Computed values

Q: What does HSE06 give for the Cl-on-O substitution in a metal-insulator-metal stack (monoclinic HfO2(010), Mo(110) electrodes, 5.6 added O/nm²) (10.1 Å from the electrode's outer plane at interface 1, in the monoclinic HfO2, at a site bonded to 3 Hf, 9.4×10¹³ per cm²) (remark: one site in one model)?
A: The defect charge state with E_F aligned to the electrode Fermi level is 1 e, the electron transfer to the electrode from the defect (QTAIM/Bader), number of electrons is 0.37, the nearest-neighbour distance of the Cl atom (Cl–Hf) is 2.4 angstrom and the Bader charge on Cl is -0.69 e.

Q: What does HSE06 ΔSCF on r2SCAN geometries give for a Ga atom (neighbours O at 1.83, 1.84 and 1.85 Å; H at 1.59 Å; nearest metal Zn at 2.96 Å; 1.59 Å from the defect) at an O vacancy holding one H (charge -1; as H on metal; the missing O was bonded to 1 In, 2 Ga and 1 Zn; nearest metals Ga at 1.9 Å, Ga at 2.2 Å, In at 2.3 Å, Ga at 2.9 Å and Zn at 3.0 Å) in amorphous InGaZnO4 of low density (4.75 g/cm³) (remark: not checked against measurements; a learned potential made the glass; metals trap two of the electrons, and in HSE06 such forms are almost never as stable as charge +1; without the cell's charged background, about 0.2 eV higher per unit of positive charge)?
A: The E_B(Ga 2p) − ⟨E_B(Ga 2p, defect-free film)⟩ is -0.38 eV.

Task: estimate the r2SCAN+rVV10 result for the etch step (*Si)2(*SiCl)CCl + HCl(g) → (*Si)(*SiCl)CHCl + *SiCl (HCl breaking the C-Si back bond; C in place of the reacting Si atom) on chlorine-passivated Si(100)-2×1 surface with one chlorine atom on each dimer atom (1.18 nm² cell).
Answer: C-H distance at the transition state (a bond that the reaction forms) 1.50 Å, Si-Cl distance at the transition state (a bond that the reaction forms) 2.69 Å, scissile H–Cl bond length in the transition structure 1.58 angstrom, scissile C–Si bond length in the transition structure 2.51 angstrom and lower bound for the imaginary wavenumber at the transition state 1144 cm-1

Task: estimate the LAK on r2SCAN geometries result for an O atom (bonded to 3 Ga at 1.88 to 1.99 Å) in In-Ga-Zn oxide (amorphous, 1:4:1 metal atomic ratio) (defect-free, quenched sample 1) (remark: such values missed their lab check; a learned potential made the glass).
Answer: ¹⁷O C_Q 3.89 MHz

Task: estimate the r2SCAN-D4//ωB97X-D3(BJ) result for the gas-phase dissociative ionization e⁻ + CaMe2 → CaMe⁺ + CH3 + 2 e⁻ (remark: not checked against measurements).
Answer: thermochemical threshold E_th(0 K) 7.34 eV

Task: estimate the r2SCAN with spin–orbit coupling + Boltzmann transport with a constant relaxation time result for LiMg2Tl [Fm-3m] (r2SCAN structure) (remark: the same calculation in r2SCAN missed its lab check on Hall coefficients for a constant mean free path; the lattice has imaginary phonons at 295 K in one or more functionals).
Answer: 295 K ordinary Hall coeff. (low field, − for electrons, + for holes) 3.52 ×10⁻¹⁰ m³/C

Q: What does harmonic transition-state theory on r2SCAN+rVV10//rev-vdW-DF2 give for the reaction Ru(PhEt)(chd)* + O* → Ru(cyclo[C(CHCH3)CHCHCHCHCH])(chd)* + OH* on Ru(10-11) (PhEt: ethylbenzene, chd: 1,3-cyclohexadiene) (remark: the same calculation in rev-vdW-DF2 missed its lab check on barriers)?
A: The log10 of the forward rate constant in s⁻¹ at 200 °C, per site at unit coverages is -3.5, the log10 of the forward rate constant in s⁻¹ at 300 °C, per site at unit coverages is -0.6, the log10 of the forward rate constant in s⁻¹ at 400 °C, per site at unit coverages is 1.5 and the log10 of the reverse rate constant in s⁻¹ at 300 °C, per site at unit coverages is -29.0.

Task: estimate the r²SCAN result for an O atom (bonded to 2 Ga and 2 Zn; 2.99 Å from the defect) at an O vacancy (charge 0; the missing O was bonded to 2 In and 2 Zn; nearest metals In at 1.7 Å, In at 2.2 Å, Zn at 2.2 Å, Zn at 2.6 Å and In at 3.4 Å) in amorphous In-Ga-Zn oxide (In:Ga:Zn = 4:2:3) (remark: not checked against measurements; a learned potential made the glass; with the core hole its sign may differ).
Answer: O 1s XPS binding energy shift (initial-state approximation) referenced to the mean of all O sites in the defect-free film 0.37 eV and initial-state O 1s core-level binding energy shift relative to the same atom in the defect-free structure 0.18 eV

Q: What does PBEsol give for an yttrium-for-nickel substitution in B2 nickel monoaluminide (remark: not checked against measurements)?
A: The diagonal component of the isotropic elastic dipole tensor, P_11 = P_22 = P_33 (positive for lattice expansion) is 22.3 eV.

Task: estimate the r2SCAN+rVV10 result for the ligand transfer F* + GaCl3 → Cl* + GaFCl2, which hands Cl to a top Ga atom (originally bonded to 3 F and 2 O) on fluorinated β-phase Ga2O3(010) with 11.6 F per square nanometre (1.37 nm² cell) (remark: the ligand ends on another atom; the surface is metastable, as it has a lower form).
Answer: Cl-Ga distance in the product between the atoms that were meant to bond 3.57 Å

Q: What does LAK + Boltzmann transport with a constant mean free path give for epsilon-titanium hydride (r2SCAN structure) (remark: the same calculation in r2SCAN missed its lab check)?
A: The apparent Hall density at T = 295 K based on the magnitude of the average R_H is 2.22 ×10²² cm⁻³ and the μ_H/λ at 295 K (mean free path λ in nm) is 1.83 cm2/V·s.

Task: estimate the harmonic transition-state theory on RPBE//rev-vdW-DF2 result for the reaction ring-C5* → CCCCC* on Mo(110) (ring-C5: a ring of bare carbon atoms).
Answer: log10 of the forward rate coefficient in s⁻¹ at 200 °C 9.4, log10 of the forward rate coefficient in s⁻¹ at 300 °C 10.1, log10 of the forward rate coefficient in s⁻¹ at 400 °C 10.6 and log10 of the reverse rate coefficient in s⁻¹ at 300 °C -1.5